DFT results

rev-vdW-DF2 gives MoO2I2(ads) on the mixed Mo–Si termination of tetragonal MoSi2(110) a change in zero-point vibrational energy (ZPVE) upon adsorption of -0.01 eV, a Bader charge on the adsorbate (net) of -1.40 e, a ΔΦ upon adsorption (1 adsorbate per 1.25 nm²) of 0.36 eV and a top harmonic vibrational frequency of the adsorbed species of 595 cm^-1.
rev-vdW-DF2 predicts that Rh(CH2CHCHCH2)Cp adsorbed on Rh(100) (remark: an adsorbate's ring lies on the surface, and has nearly left its metal) has a change in zero-point vibrational energy (ZPVE) upon adsorption of -0.2 eV, a Bader charge on the adsorbate (net) of -0.36 e, a ΔΦ upon adsorption (1 adsorbate per 1.82 nm²) of -0.90 eV and a top harmonic vibrational frequency of the adsorbed species of 3103 cm^-1.
rev-vdW-DF2 gives Al(N(CH3)2)2(Me-amd) adsorbed on Al-terminated NiAl(100) (Me-amd: N,N'-dimethylacetamidinate) a change in zero-point vibrational energy (ZPVE) upon adsorption of 0.05 eV, a ΔΦ upon adsorption (1 adsorbate per 1.49 nm²) of -0.61 eV and a top harmonic vibrational frequency of the adsorbed species of 3073 cm^-1.
rev-vdW-DF2 gives Al(CH3)ClF on Al-terminated ZrAl3(110) with the ZrAl₃-type (D0₂₃) structure a change in zero-point vibrational energy (ZPVE) upon adsorption of 0 eV, a Bader charge on the adsorbate (net) of -1.06 e, a ΔΦ upon adsorption (1 adsorbate per 1.47 nm²) of 0.24 eV and a top harmonic vibrational frequency of the adsorbed species of 3002 cm^-1.
rev-vdW-DF2 predicts that RuCl4* on Al/Ru-terminated RuAl(110) has a change in zero-point vibrational energy (ZPVE) upon adsorption of 0.05 eV, a Bader charge on the adsorbate (net) of -1.50 e, a ΔΦ upon adsorption (1 adsorbate per 1.01 nm²) of 0.40 eV and a top harmonic vibrational frequency of the adsorbed species of 301 cm^-1.